We ran r2SCAN on La2Ni3Zn (Fmmm) and found that its shear elastic modulus is 11 GPa and its Young's modulus (Y) is 31 GPa.

When RbTiNbO5 (Pnma) is calculated with r2SCAN, the shear elastic modulus is 40 GPa and the Young's modulus (Y) is 103 GPa.

We ran r2SCAN on Gd2Ni2In (Cmmm) and found that its shear elastic modulus is 37 GPa and its Young's modulus (Y) is 96 GPa.

When Li3Nb6O11 (P-3m1) is calculated with r2SCAN, the shear elastic modulus is 66 GPa and the Young's modulus (Y) is 168 GPa.

When Li4Zr3S8 (R-3m) is calculated with r2SCAN, the shear elastic modulus is 31 GPa and the Young's modulus (Y) is 77 GPa.

We ran r2SCAN on Ba4Ge2Te5Se3 (P1) and found that its shear elastic modulus is 13 GPa and its Young's modulus (Y) is 32 GPa.

When Cd3SeS2 (Cmc21) is calculated with r2SCAN, the shear elastic modulus is 16 GPa and the Young's modulus (Y) is 44 GPa.

When NbMo2B4 (Immm) is calculated with r2SCAN, the shear elastic modulus is 215 GPa and the Young's modulus (Y) is 526 GPa.

When CdZnTe2 (P-4m2) is calculated with r2SCAN, the shear elastic modulus is 18 GPa and the Young's modulus (Y) is 49 GPa.

When NiPdAl2 (P4/mmm) is calculated with r2SCAN, the shear elastic modulus is 71 GPa and the Young's modulus (Y) is 187 GPa.

We ran r2SCAN on PdZrF6 (R-3) and found that its shear elastic modulus is 16 GPa and its Young's modulus (Y) is 33 GPa.

When Zn15CoV16O48 (P1) is calculated with r2SCAN+U, the shear elastic modulus is 47 GPa and the Young's modulus (Y) is 127 GPa.